Within PBEsol, MgGePAs [I2₁2₁2₁] is found to have a transverse speed of sound in a polycrystal of 2.748 km/s and an elastic Debye temperature of 320.7 K.